Simulation summary

## LiNbZn6 (Fm-3m)
DFT (r2SCAN) results
compression modulus: 98 GPa

## CuVF5 (C2/c)
DFT (r2SCAN) results
compression modulus: 50 GPa

## Mo3Tc4Ge (Im-3m)
DFT-PBEsol results
compression modulus: 289 GPa

## Y5Zr6NbN12 (P4/mmm)
DFT-PBEsol results
compression modulus: 220 GPa

## LiMgAg6 (Fm-3m)
DFT (r2SCAN) results
compression modulus: 82 GPa

## Cu2InO4 (R-3m)
DFT (r2SCAN) results
compression modulus: 171 GPa

## Mg31ZnO32 (Pm-3m)
DFT (r2SCAN) results
compression modulus: 168 GPa

## Cu2SnBi6 (R-3m)
r2SCAN+rVV10 results
compression modulus: 43 GPa

## Mo9Si7 (I-42m)
DFT (r2SCAN) results
compression modulus: 242 GPa

## Re8CuAl5 (P4/nmm)
DFT (r2SCAN) results
compression modulus: 255 GPa

## ZnIn3Pb3 (P4/nmm)
DFT (r2SCAN) results
compression modulus: 38 GPa

## Cr4Ti5GeO18 (P-1)
r2SCAN+U results
compression modulus: 209 GPa

## Ba2Y2O5 (C2/m)
DFT (r2SCAN) results
compression modulus: 107 GPa

## magnesium germanium nitride (I-42d)
DFT (r2SCAN) results
compression modulus: 164 GPa

## CoPt (I41/amd)
DFT (r2SCAN) results
compression modulus: 231 GPa

## ordered In0.25Al0.75Sb (I-42m)
DFT (r2SCAN) results
compression modulus: 53 GPa

## LiGaN (P-3m1)
DFT (r2SCAN) results
compression modulus: 111 GPa

## NiBe3 (P3m1)
DFT (r2SCAN) results
compression modulus: 160 GPa

## PbSnO3 (P63mc)
DFT (r2SCAN) results
compression modulus: 50 GPa

## CsIn3F6 (Fm-3m)
r2SCAN+rVV10 results
compression modulus: 61 GPa

## Tl4Ge8S3 (P-3m1)
r2SCAN+rVV10 results
compression modulus: 39 GPa

## SrCu2Al (P63/mmc)
DFT-PBEsol results
compression modulus: 58 GPa

## ZnHfO3 (R-3c)
DFT (r2SCAN) results
compression modulus: 204 GPa

## TaMo (Cmmm)
DFT (r2SCAN) results
compression modulus: 241 GPa

## AlNbO3 (C2/m)
DFT (r2SCAN) results
compression modulus: 202 GPa

## KCuS2 (Cmcm)
DFT (r2SCAN) results
compression modulus: 21 GPa

## Li5Sc4TiIr4InSn5 (I-4)
DFT (r2SCAN) results
compression modulus: 111 GPa

## ZrSeS2 (P21/m)
r2SCAN+rVV10 results
compression modulus: 39 GPa

## Zn3Mn3GeReN8 (R3m)
DFT (r2SCAN) results
compression modulus: 142 GPa

## YNiCu4 (P-6m2)
DFT (r2SCAN) results
compression modulus: 133 GPa

## LiPdBe2 (Fm-3m)
DFT (r2SCAN) results
compression modulus: 114 GPa

## ZnNi9O10 (P-1)
r2SCAN+U results
compression modulus: 211 GPa